Formula, Space group, System, Method, Result
Li4Ir2GaPb, #122, -, DFT (PBE), volumetric mass density 9.54 g/cm3; E_compound − E_competing phases 49 meV atom⁻¹; atomisation energy per atom 3.62 eV per atom; N(E_F) 0.36 per eV per atom
LiHfAs2, #166, no spin, r2SCAN meta-GGA, formation energy from the elements -0.80 eV per atom
Sr2Ca3Pb3, #193, -, r2SCAN+rVV10, formation energy from the elements -0.64 eV per atom
TiRe2Si, #225, -, DFT (PBE), formation energy from the elements -0.29 eV per atom